* Mg3SiO (P4/mbm): HSE06 volume per atom 14.7 Å³ per atom